{"compound": "single interstitial Ca atom in a-SiBCN:H with 8% H", "system": "averaged over the lowest-energy site in each cell", "method": "r²SCAN", "remark": "not checked against measurements; the glass is a bond-switching model; the guest binds to a flaw of the glass in some cells; a charge between them is left out, as it didn't stay on the guest", "transition level above valence band (+2/0) [eV]": 0.35}
{"compound": "clean Cu(111)", "system": "bis(ethylcyclopentadienyl)ruthenium adsorbed on a full inhibitor layer of 3-hexyne (bound by hexyne → C6H9* + ½ H2; 2.7 per nm²), 1.48 nm² periodic slab, gas held at 10 Pa", "method": "transition-state theory on optB88-vdW//r2SCAN+rVV10", "remark": "not checked against measurements; with estimated vibrations", "log10 of the equilibrium fractional coverage by the intact molecule, ignoring reactions (250 °C)": -7.5}